Calculated properties

Q: What does DD-r2SCAN give for an Ag_i center in monoclinic hafnia (total magnetic moment 0 μB for q = +3 and 1 μB for q = +2) (remark: the host also self-traps holes; such barriers missed their lab check, and real ones can be far lower)?
A: The ΔE_b for hole capture, q = +2 (classical, from potential energy curves along the configuration coordinate) is 0.03 eV and the Marcus barrier height for hole trapping at the defect with charge +2 is 0.02 eV.